Calculated properties

We ran HSE06 on r2SCAN geometries on a Ga atom (bonded to 4 O; 4.00 Å from the defect) at an O vacancy holding two H (charge 0; as two H on metals; the missing O was bonded to 2 In and 1 Zn; nearest metals In at 2.0 Å, Zn at 2.1 Å, In at 2.1 Å, Zn at 3.6 Å and Zn at 3.6 Å) in amorphous InGaZnO4 with a low mass density of 5.53 g cm⁻³ (remark: such values missed their lab check; a learned potential made the glass) and found that its ⁷¹Ga C_Q is 11.7 MHz. We ran rev-vdW-DF2 on cyclo[C(CH2CH3)(O)CCHCHCH]* on Ru(10-15) and found that its minimum bond length from adsorbed-species oxygen to surface ruthenium is 2.07 Å, its minimum bond length from adsorbed-species carbon to surface ruthenium is 2.04 Å, its longest C-C bond length in the adsorbate is 1.55 Å and its internal C-O bond length of the adsorbate is 1.43 Å. When a parallel bilayer of WS2 in AbA AbA stacking (at +2% biaxial strain, sites lettered from the bottom, anions in capitals) is calculated with LDA (remark: not checked against measurements), the total energy minus that of the AbA BcB stacking sequence is 69.06 meV per unit cell and the interlayer gap Δz between the interfacial atomic planes is 3.671 Å. When an O atom (bonded to 2 In, 1 Ga and 1 Zn; 3.02 Å from the defect) at an O vacancy (charge 0; the missing O was bonded to 1 In, 2 Ga and 1 Zn; nearest metals Ga at 1.5 Å, In at 1.9 Å, Zn at 2.0 Å, Ga at 2.4 Å and In at 3.2 Å) in amorphous In-Ga-Zn-O (In:Ga:Zn = 2:1:3) is calculated with r2SCAN (remark: not checked against measurements; a learned potential made the glass; with the core hole its sign may differ), the initial-state ΔBE(O 1s) vs. the O mean in the defect-free film is 0.32 eV and the O 1s binding energy shift in the initial-state approximation, relative to the same atom without the defect is 0.07 eV. When the reaction O-[C3H9Si]* + Hf(MeCp)2Me2 → O-Hf(MeCp)2Me* + [C3H9Si]Me (Hf(MeCp)2Me2 = dimethylbis(methylcyclopentadienyl)hafnium) at a full inhibitor layer of (dimethylamino)trimethylsilane (bound by SiMe3(NMe2) + H* → SiC3H9* + C2H7N; 2.5 per nm²), less one molecule per cell, on amorphous HfO2 with 6.7 OH/nm² (cell footprint 1.19 nm²) is calculated with ωB97M-V//r2SCAN+rVV10 (remark: not checked against measurements; one patch of a glass that a learned potential made), the reaction energy from the separated reactants to the adsorbed products is -0.13 eV and the reaction energy including product desorption, relative to the separated reactants is -1.08 eV. We ran r2SCAN on C at the coincidence interface of Mo(110) with Si-terminated 3C-SiC(111) (most stable site, one solute atom per 0.84 nm², matched at 6:5 surface cells, rotated by 19.5°, SiC strained by 2.3% and 0.2%) (remark: an idealized interface, with no sites tried inside the SiC) and found that its nearest Mo neighbor distance of the C solute is 2.03 Å, its atoms-in-molecules (AIM) charge of the C solute atom is -1.48 e and its V_Vor(C solute) is 9.7 Å³. We ran RPBE on Cu at the Σ5 (001) twist grain boundary in fcc Rh (1.38 solute atoms per nm²) (remark: the same calculation in r2SCAN missed its lab check) and found that its lowest segregation energy E_seg,min with respect to the most stable solute site in bulk Rh (negative if bound) is -0.20 eV. When interstitial O in a stack of orthorhombic Hf0.5Zr0.5O2 between TiN(111) electrodes with 5.6 more O per nm² (5.5 Å from the electrode's outer plane at interface 1, in the orthorhombic Hf0.5Zr0.5O2, 6.3×10¹³ per cm²) is calculated with r2SCAN (remark: one site in one model; only one void was searched; not checked against measurements), the formation energy at the Fermi energy of the electrode, using the O2 molecule as the chemical potential reference is -4.19 eV. When the etch step (*N)2(*NH)Si(OCH3) + HF(g) → (*N)2SiF(OCH3)···*NH2 (HF adding across the Si-N back bond (to *NH)) on β-Si3N4(0001) slab capped with 6.0 NH2/nm² and 6.0 NH/nm² (computational cell spanning 1.50 nm² in the surface plane) is calculated with HSE06-D3(BJ)//r2SCAN+rVV10 with a CCSD(T) cluster correction (remark: not checked against measurements), the pre-reaction adsorption energy (negative = favorable) is -0.69 eV and the product energy relative to the separated reactants is 0.52 eV. When Al(CH3CH(CH2)CH3)F2 adsorbed on Al-terminated RuAl(100) is calculated with r2SCAN+rVV10//rev-vdW-DF2 (remark: the same calculation in rev-vdW-DF2 missed its lab check on binding energies), the ΔG_ads (harmonic approximation, 200 °C, 10 Pa) is -1.45 eV, the ΔG_ads (harmonic approximation, 300 °C, 10 Pa) is -1.16 eV and the ΔG_ads (harmonic approximation, 400 °C, 10 Pa) is -0.88 eV. We ran r2SCAN on InGaZnO4 (R3m) with H on 6.25% of the O sites (3.1×10²¹ cm⁻³) (crystal with Ga and Zn in separate layers, periodic array of neutral dopants, site beside 1 Ga and 3 Zn, at the undoped r2SCAN lattice, no spin-orbit coupling) (remark: not checked against measurements) and found that its rigid-band Fermi level above the CBM of the pristine host at the same electron density is 1.979 eV and its density of states at EF with the host bands unperturbed and EF shifted to give the same electron concentration is 3.4e+21 per eV per cm³. When SiF(CH3)2(OSiH3) + H3PO4 → SiF(CH3)2(OP(O)(OH)2) + SiH3(OH) in water (in pure water, 1 M undissociated molecules, continuum solvation only) is calculated with DLPNO-CCSD(T)/CBS//B3LYP-D4 plus ωB97M-V/SMD solvation (remark: checked against only a few measurements), the Gibbs free energy of reaction at 25 °C is 8.3 kJ mol⁻¹.